First-principles data

## orthorhombic Ba2SiO4 [Pnma]
HSE06@PBE results
calculated VBM–CBM gap: 6.6 eV

## tetragonal Ga2AlPAs2 [I-4m2, #119]
HSE06@PBE results
calculated direct gap Eg,dir: 2.145 eV

## trigonal ordered CrW0.5Mo0.5N2 [P3m1, #156], P3m1-type order, 9% pairs of dissimilar atoms
PBE results
density of electronic states g(E) within roughly 0.4 eV on either side of the Fermi level: 0.580 states/eV per atom

## hexagonal TePBr [P-6m2, #187]
LDA results
density of electronic states g(E) within roughly 0.2 eV on either side of the Fermi level: 0.605 states/eV per atom